Calculated properties

lime (CaO) by r2SCAN+rVV10 -> lattice thermal conductivity in its best direction at 300 K by the Boltzmann equation in r2SCAN 31.82 W/(m K)
SrNb2Sb2O9 (I4/mmm) by G0W0 with spin-orbit coupling -> theoretical band gap 2.82 eV
Fe-Rh compound Fe3Rh (P4/mmm, tetragonal), (221)-oriented surface by r2SCAN -> surface energy 2.58 J/m2
La4O4S3 (Amm2), (013) surface by r2SCAN -> surface energy 0.76 J/m2